Calculated properties

We ran r2SCAN+rVV10 on pseudomorphic Ru on Zn(0001) (remark: this method missed its lab check on wetting) and found that its energy per atom to add ML 1, referenced to strain-free bulk metal (negative if wetting) is 1.14 eV, its layer-resolved formation energy per atom, ML 2, relative to unstrained bulk metal is 0.10 eV, its layer-resolved formation energy per atom, ML 3, relative to unstrained bulk metal is 0.00 eV, its change in surface free energy from the first ML at 0 K, with the metal chemical potential set to the bulk metal is 3.13 J/m2, its binding energy per atom of the first monolayer relative to free atoms (positive = bound) is 5.53 eV and its overlayer-to-subsurface energy difference per atom, E$_{sub}$ − E$_{surf}$, for the first ML capped by one substrate layer is -0.75 eV.

We ran RPBE on a nickel film strained to the in-plane lattice constant of bare, tantalum-terminated θ-TaN(0001) (remark: the same calculation in r2SCAN+rVV10 missed its lab check on wetting) and found that its energy per atom to add ML 1, referenced to strain-free bulk metal (negative if wetting) is -0.57 eV, its layer-resolved formation energy per atom, ML 2, relative to unstrained bulk metal is 0.55 eV, its layer-resolved formation energy per atom, ML 3, relative to unstrained bulk metal is 0.38 eV, its change in surface free energy from the first ML at 0 K, with the metal chemical potential set to the bulk metal is -1.22 J/m2 and its binding energy per atom of the first monolayer relative to free atoms (positive = bound) is 4.70 eV.

We ran rev-vdW-DF2 on Nb lattice-matched in-plane to an Mo(100) substrate (remark: the same calculation in r2SCAN+rVV10 missed its lab check on wetting) and found that its energy per atom to add ML 1, referenced to strain-free bulk metal (negative if wetting) is -0.46 eV, its layer-resolved formation energy per atom, ML 2, relative to unstrained bulk metal is 0.00 eV, its layer-resolved formation energy per atom, ML 3, relative to unstrained bulk metal is -0.08 eV, its change in surface free energy from the first ML at 0 K, with the metal chemical potential set to the bulk metal is -0.74 J/m2 and its overlayer-to-subsurface energy difference per atom, E$_{sub}$ − E$_{surf}$, for the first ML capped by one substrate layer is 0.40 eV.

When Ru lattice-matched in-plane to an Mg(0001) substrate is calculated with rev-vdW-DF2 (remark: the same calculation in r2SCAN+rVV10 missed its lab check on wetting), the energy per atom to add ML 1, referenced to strain-free bulk metal (negative if wetting) is 2.17 eV, the layer-resolved formation energy per atom, ML 2, relative to unstrained bulk metal is 0.62 eV, the layer-resolved formation energy per atom, ML 3, relative to unstrained bulk metal is 0.70 eV, the change in surface free energy from the first ML at 0 K, with the metal chemical potential set to the bulk metal is 3.94 J/m2, the binding energy per atom of the first monolayer relative to free atoms (positive = bound) is 4.99 eV and the overlayer-to-subsurface energy difference per atom, E$_{sub}$ − E$_{surf}$, for the first ML capped by one substrate layer is -1.39 eV.

We ran DFT-PBEsol on Au lattice-matched in-plane to an Pt(110) substrate (remark: the same calculation in r2SCAN+rVV10 missed its lab check on wetting) and found that its energy per atom to add ML 1, referenced to strain-free bulk metal (negative if wetting) is -0.50 eV, its layer-resolved formation energy per atom, ML 2, relative to unstrained bulk metal is -0.04 eV, its layer-resolved formation energy per atom, ML 3, relative to unstrained bulk metal is -0.05 eV, its change in surface free energy from the first ML at 0 K, with the metal chemical potential set to the bulk metal is -0.73 J/m2, its binding energy per atom of the first monolayer relative to free atoms (positive = bound) is 4.23 eV and its overlayer-to-subsurface energy difference per atom, E$_{sub}$ − E$_{surf}$, for the first ML capped by one substrate layer is 0.67 eV.

We ran RPBE on Pt lattice-matched in-plane to an Rh(100) substrate (remark: the same calculation in r2SCAN+rVV10 missed its lab check on wetting) and found that its energy per atom to add ML 1, referenced to strain-free bulk metal (negative if wetting) is -0.36 eV, its layer-resolved formation energy per atom, ML 2, relative to unstrained bulk metal is 0.06 eV, its layer-resolved formation energy per atom, ML 3, relative to unstrained bulk metal is 0.06 eV, its change in surface free energy from the first ML at 0 K, with the metal chemical potential set to the bulk metal is -0.77 J/m2, its binding energy per atom of the first monolayer relative to free atoms (positive = bound) is 5.18 eV and its overlayer-to-subsurface energy difference per atom, E$_{sub}$ − E$_{surf}$, for the first ML capped by one substrate layer is 0.38 eV.

We ran r2SCAN+rVV10 on V lattice-matched in-plane to an Ta(110) substrate (remark: this method missed its lab check on wetting) and found that its energy per atom to add ML 1, referenced to strain-free bulk metal (negative if wetting) is -0.05 eV, its layer-resolved formation energy per atom, ML 2, relative to unstrained bulk metal is 0.05 eV, its layer-resolved formation energy per atom, ML 3, relative to unstrained bulk metal is 0.12 eV, its change in surface free energy from the first ML at 0 K, with the metal chemical potential set to the bulk metal is -0.11 J/m2, its binding energy per atom of the first monolayer relative to free atoms (positive = bound) is 4.96 eV and its overlayer-to-subsurface energy difference per atom, E$_{sub}$ − E$_{surf}$, for the first ML capped by one substrate layer is 0.18 eV.

We ran r2SCAN+rVV10 on pseudomorphic Re on bare TaC(100) (remark: this method missed its lab check on wetting) and found that its energy per atom to add ML 1, referenced to strain-free bulk metal (negative if wetting) is 1.98 eV, its layer-resolved formation energy per atom, ML 2, relative to unstrained bulk metal is -0.54 eV, its layer-resolved formation energy per atom, ML 3, relative to unstrained bulk metal is 0.33 eV, its change in surface free energy from the first ML at 0 K, with the metal chemical potential set to the bulk metal is 3.20 J/m2 and its binding energy per atom of the first monolayer relative to free atoms (positive = bound) is 5.98 eV.

When V lattice-matched in-plane to an Ti(0001) substrate is calculated with r2SCAN+rVV10 (remark: this method missed its lab check on wetting; the slab's magnetism may be an artefact), the energy per atom to add ML 1, referenced to strain-free bulk metal (negative if wetting) is 0.33 eV, the layer-resolved formation energy per atom, ML 2, relative to unstrained bulk metal is 0.14 eV, the layer-resolved formation energy per atom, ML 3, relative to unstrained bulk metal is 0.24 eV, the change in surface free energy from the first ML at 0 K, with the metal chemical potential set to the bulk metal is 0.72 J/m2, the binding energy per atom of the first monolayer relative to free atoms (positive = bound) is 4.58 eV and the overlayer-to-subsurface energy difference per atom, E$_{sub}$ − E$_{surf}$, for the first ML capped by one substrate layer is -0.01 eV.

We ran rev-vdW-DF2 on Pt lattice-matched in-plane to an Zr(0001) substrate (remark: the same calculation in r2SCAN+rVV10 missed its lab check on wetting) and found that its energy per atom to add ML 1, referenced to strain-free bulk metal (negative if wetting) is -1.14 eV, its layer-resolved formation energy per atom, ML 2, relative to unstrained bulk metal is 0.96 eV, its layer-resolved formation energy per atom, ML 3, relative to unstrained bulk metal is 0.43 eV, its change in surface free energy from the first ML at 0 K, with the metal chemical potential set to the bulk metal is -2.05 J/m2 and its overlayer-to-subsurface energy difference per atom, E$_{sub}$ − E$_{surf}$, for the first ML capped by one substrate layer is 0.03 eV.

We ran RPBE on the coherent Fe/Co(111) film-substrate system with Fe strained to an fcc Co substrate (remark: the same calculation in r2SCAN+rVV10 missed its lab check on wetting) and found that its energy per atom to add ML 1, referenced to strain-free bulk metal (negative if wetting) is 0.19 eV, its layer-resolved formation energy per atom, ML 2, relative to unstrained bulk metal is 0.07 eV, its layer-resolved formation energy per atom, ML 3, relative to unstrained bulk metal is 0.12 eV, its change in surface free energy from the first ML at 0 K, with the metal chemical potential set to the bulk metal is 0.55 J/m2, its binding energy per atom of the first monolayer relative to free atoms (positive = bound) is 4.08 eV and its overlayer-to-subsurface energy difference per atom, E$_{sub}$ − E$_{surf}$, for the first ML capped by one substrate layer is -0.07 eV.

When Mo lattice-matched in-plane to an Zn(0001) substrate is calculated with r2SCAN+rVV10 (remark: this method missed its lab check on wetting), the energy per atom to add ML 1, referenced to strain-free bulk metal (negative if wetting) is 1.46 eV, the layer-resolved formation energy per atom, ML 2, relative to unstrained bulk metal is 0.64 eV, the layer-resolved formation energy per atom, ML 3, relative to unstrained bulk metal is 0.67 eV, the change in surface free energy from the first ML at 0 K, with the metal chemical potential set to the bulk metal is 4.00 J/m2, the binding energy per atom of the first monolayer relative to free atoms (positive = bound) is 4.53 eV and the overlayer-to-subsurface energy difference per atom, E$_{sub}$ − E$_{surf}$, for the first ML capped by one substrate layer is -0.56 eV.